[PET-OMat-S (machine-learned potential)] epsilon-TaN (No. 189), +3% biaxial strain in the (0001) plane: energy relative to the unstrained cell = 39.89 meV/atom, mean in-plane stress, positive in tension = 17.87 GPa
[DFT (PBE)] Mo6AgS8 (No. 148), +0.75% uniaxial strain along [1-100]: energy relative to the unstrained cell = 0.209 meV/atom, uniaxial stress, positive in tension = 0.504 GPa
[CHGNet 0.3.0 (machine-learned potential)] HfZr3S8 (No. 1), -2.4% uniaxial strain along [100]: energy relative to the unstrained cell = 1.527 meV/atom, uniaxial stress, positive in tension = -0.912 GPa
[rigid-ion Morse (force field)] Mg3Zn2O5 (C2/m), -3% uniaxial strain along [001]: energy relative to the unstrained cell = 7.207 meV/atom, uniaxial stress, positive in tension = -8.088 GPa
[DFT (PBEsol)] SnSi3C4 (No. 215), +1% uniaxial strain along [111], other dimensions held: energy relative to the unstrained cell = 1.564 meV/atom, uniaxial stress, positive in tension = 4.404 GPa
[DFT (PBEsol)] B2PN (No. 115), -0.8% biaxial strain in the (001) plane: energy relative to the unstrained cell = 1.836 meV/atom, mean in-plane stress, positive in tension = -4.118 GPa
[DFT-LDA] SnSi3 (No. 156), +2.4% uniaxial strain along [1-100]: energy relative to the unstrained cell = 5.193 meV/atom, uniaxial stress, positive in tension = 3.171 GPa
[MACE-MPA-0 (machine-learned potential)] ZrTa3AlC5 (R3m), -1.5% uniaxial strain along [0001]: energy relative to the unstrained cell = 3.634 meV/atom, uniaxial stress, positive in tension = -6.809 GPa
[Stillinger-Weber (force field)] Mo2S3Se, freestanding sheet, +1% biaxial strain in its plane: energy relative to the unstrained cell = 2.303 meV/atom, mean in-plane stress, positive in tension = 1.236 N/m
[PET-MAD-S 1.6 (machine-learned potential)] Hf3ZrN2 (No. 38), -2.4% uniaxial strain along [001]: energy relative to the unstrained cell = 8.697 meV/atom, uniaxial stress, positive in tension = -7.834 GPa
[PET-OMat-S (machine-learned potential)] BiMn2SbO6 (R3), +2.25% biaxial strain in the (0001) plane, other dimensions held: energy relative to the unstrained cell = 9.400 meV/atom, mean in-plane stress, positive in tension = 4.769 GPa
[DFT (PBEsol)] SnGeSi6 (No. 160), +1.2% biaxial strain in the (0001) plane: energy relative to the unstrained cell = 3.548 meV/atom, mean in-plane stress, positive in tension = 2.131 GPa
[DFT (PBEsol)] In3AsSb2 (No. 156), +1.5% biaxial strain in the (0001) plane: energy relative to the unstrained cell = 4.117 meV/atom, mean in-plane stress, positive in tension = 1.324 GPa
[PET-OMat-S (machine-learned potential)] TlAlSSe (R3m), +1.5% biaxial strain in the (0001) plane: energy relative to the unstrained cell = 3.001 meV/atom, mean in-plane stress, positive in tension = 1.444 GPa
[DFT (PBEsol)] Pb2SSe (R-3m), +1% biaxial strain in the (0001) plane: energy relative to the unstrained cell = 1.228 meV/atom, mean in-plane stress, positive in tension = 0.763 GPa
[SevenNet-0 (machine-learned potential)] Ga2AlP3 (No. 9), +2.25% uniaxial strain along [001], other dimensions held: energy relative to the unstrained cell = 3.915 meV/atom, uniaxial stress, positive in tension = 2.674 GPa